Simulation summary

According to SevenNet-0 (machine-learned potential), Pb2SeS [R-3m] (2 + 2 superlattice) has a shear modulus (Hill average) of 20.81 GPa, a Young's modulus (Hill average) of 54.14 GPa, a Poisson's ratio (Hill average) of 0.301, a longitudinal speed of sound in a polycrystal of 3.094 km/s, a transverse speed of sound in a polycrystal of 1.651 km/s and an elastic Debye temperature of 179.6 K.
At the DFT-LDA level, Ti$_{2}$ON [P4/mmm] shows a density of states within about 0.4 eV of the Fermi level of 0.553 states/eV per atom.
According to v2-sregTM, SmAgPb [P6$_{3}$mc] has a magnetic moment of 1.9 μB/atom.
According to r²SCAN, Ni$_{4}$InSb [F-43m] has a volume of 14 Å³/atom.
At the DFT-LDA level, ZrMnCoPb [F-43m] (remark: not the ground state) shows a density of states within about 0.4 eV of the Fermi level of 1.283 states/eV per atom, a spin polarisation near the Fermi level of -45.59 % and a largest spin moment on one atom of 2.625 μB.
According to PET-OMat-S (machine-learned potential), Ti2Al3Pt3 [R-3m] (1 + 1 superlattice) has a bulk modulus of 161 GPa.
According to MACE-MPA-0 (machine-learned potential), Zr8MnNi [C2/m] (1 + 1 superlattice) has a formation energy of -0.1 eV/atom.
At the PBEsol+SOC level, Nd$_{2}$InTl [P4/mmm] shows a magnetic moment of 1.9 μB/atom.